Calculations on the gas-phase ligand exchange AlF3 + SiH2I2 → AlF2I + SiH2FI with transition-state theory with Eckart tunneling on CCSD(T)//ωB97X-D3(BJ) (remark: not checked against measurements; overstated, as the saddle lies below the reactants; its basis overbinds saddles with such heavy atoms, so the barrier is probably too low) yield a log10 of the rate constant in cm³ molecule⁻¹ s⁻¹ (100 °C, high-pressure limit) of -14.9, a log10 of the rate constant in cm³ molecule⁻¹ s⁻¹ (200 °C, high-pressure limit) of -14.8, a log10 of the rate constant in cm³ molecule⁻¹ s⁻¹ (300 °C, high-pressure limit) of -14.7 and a log10 of the rate constant in cm³ molecule⁻¹ s⁻¹ (400 °C, high-pressure limit) of -14.6.
Calculations on the gas-phase abstraction Pt(MeCp)(CH3)3 + H → Pt(cyclo[C(CH2)CHCHCHCH])(CH3)3 + H2 with transition-state theory with Eckart tunneling on r2SCAN-D4//ωB97X-D3(BJ) (remark: not checked against measurements) yield a log10 of the rate constant in cm³ molecule⁻¹ s⁻¹ (100 °C, high-pressure limit) of -10.6, a log10 of the rate constant in cm³ molecule⁻¹ s⁻¹ (200 °C, high-pressure limit) of -10.6, a log10 of the rate constant in cm³ molecule⁻¹ s⁻¹ (300 °C, high-pressure limit) of -10.5 and a log10 of the rate constant in cm³ molecule⁻¹ s⁻¹ (400 °C, high-pressure limit) of -10.5.
With transition-state theory with Eckart tunneling on r2SCAN-D4//ωB97X-D3(BJ) (ωB97X-V for some structures), we obtain for the gas-phase ligand exchange MoI4 + Si2H6 → MoHI3 + SiH3SiH2I (remark: not checked against measurements) a log10 of the rate constant in cm³ molecule⁻¹ s⁻¹ (100 °C, high-pressure limit) of -25.2, a log10 of the rate constant in cm³ molecule⁻¹ s⁻¹ (200 °C, high-pressure limit) of -22.9, a log10 of the rate constant in cm³ molecule⁻¹ s⁻¹ (300 °C, high-pressure limit) of -21.3 and a log10 of the rate constant in cm³ molecule⁻¹ s⁻¹ (400 °C, high-pressure limit) of -20.2.
Calculations on the silyl-transfer reaction MoO2Cl2 + Si2Cl6 → MoO2(SiCl3)Cl + SiCl4 in the gas phase with transition-state theory with Eckart tunneling on PW6B95-D3(BJ)//ωB97X-D3(BJ) (remark: not checked against measurements) yield a log10 of the rate constant in cm³ molecule⁻¹ s⁻¹ (100 °C, high-pressure limit) of -44.8, a log10 of the rate constant in cm³ molecule⁻¹ s⁻¹ (200 °C, high-pressure limit) of -38.6, a log10 of the rate constant in cm³ molecule⁻¹ s⁻¹ (300 °C, high-pressure limit) of -34.6 and a log10 of the rate constant in cm³ molecule⁻¹ s⁻¹ (400 °C, high-pressure limit) of -31.8.
With transition-state theory with Eckart tunneling on PW6B95-D3(BJ)//ωB97X-D3(BJ), we obtain for the gas-phase reaction HfCpCl3 + Si(OSiH3)3 → HfCpCl2 + SiCl(OSiH3)3 (second reactant: a molecular model of an E′ centre, which is a threefold Si with an unpaired electron; surface modeled: silica) (remark: not checked against measurements; overstated, as the saddle lies below the reactants; strong spin-orbit coupling is left out) a log10 of the rate constant in cm³ molecule⁻¹ s⁻¹ (100 °C, high-pressure limit) of -17.5, a log10 of the rate constant in cm³ molecule⁻¹ s⁻¹ (200 °C, high-pressure limit) of -17.5, a log10 of the rate constant in cm³ molecule⁻¹ s⁻¹ (300 °C, high-pressure limit) of -17.4 and a log10 of the rate constant in cm³ molecule⁻¹ s⁻¹ (400 °C, high-pressure limit) of -17.4.
With transition-state theory with Eckart tunneling on ωB97M-V//ωB97X-D3(BJ) (ωB97X-V for some structures), we obtain for the reaction RuCl4(g) + SiH3N(CH3)2(g) → Ru(N(CH3)2)Cl3(g) + SiH3Cl(g) (ligand exchange) (remark: not checked against measurements; a ground state's spin is unsure; overstated, as the saddle lies below the reactants) a log10 of the rate constant in cm³ molecule⁻¹ s⁻¹ (100 °C, high-pressure limit) of -11.5, a log10 of the rate constant in cm³ molecule⁻¹ s⁻¹ (200 °C, high-pressure limit) of -12.4, a log10 of the rate constant in cm³ molecule⁻¹ s⁻¹ (300 °C, high-pressure limit) of -13.0 and a log10 of the rate constant in cm³ molecule⁻¹ s⁻¹ (400 °C, high-pressure limit) of -13.3.
Calculations on Ga(CH3)3 + HI → Ga(CH3)2I + CH4 (gas-phase protonolysis) with transition-state theory with Eckart tunneling on PBE0-D3(BJ)//ωB97X-D3(BJ) (remark: the same calculation in ωB97M-V missed its lab check on rates) yield a log10 of the rate constant in cm³ molecule⁻¹ s⁻¹ (100 °C, high-pressure limit) of -13.9, a log10 of the rate constant in cm³ molecule⁻¹ s⁻¹ (200 °C, high-pressure limit) of -13.7, a log10 of the rate constant in cm³ molecule⁻¹ s⁻¹ (300 °C, high-pressure limit) of -13.5 and a log10 of the rate constant in cm³ molecule⁻¹ s⁻¹ (400 °C, high-pressure limit) of -13.4.
Calculations on the gas-phase reaction RuCp2 + Si(NH2)4 → Ru(NHSi(NH2)3)Cp + CpH (second reactant: a molecular model of an amino group; surface modeled: silicon nitride) with transition-state theory with Eckart tunneling on PW6B95-D3(BJ)//ωB97X-D3(BJ) (remark: not checked against measurements; another of the model's groups binds in the highest saddle, which may lie too low) yield a log10 of the rate constant in cm³ molecule⁻¹ s⁻¹ (100 °C, high-pressure limit) of -42.9, a log10 of the rate constant in cm³ molecule⁻¹ s⁻¹ (200 °C, high-pressure limit) of -36.9, a log10 of the rate constant in cm³ molecule⁻¹ s⁻¹ (300 °C, high-pressure limit) of -33.0 and a log10 of the rate constant in cm³ molecule⁻¹ s⁻¹ (400 °C, high-pressure limit) of -30.2.